According to r2SCAN meta-GGA, a Si vacancy near the interface of SiO2 on 4H-SiC(11-20) (2.3 Å into the 4H-SiC from interface 1, at a site bonded to 4 C) (remark: one site in one model; the defect moves or rebonds away from this site; its rebonding leaves an atom further out short of a bond; the same calculation in HSE06 missed its lab check) has an ε(+2/+1) − E_VBM, 4H-SiC of 0.74 eV.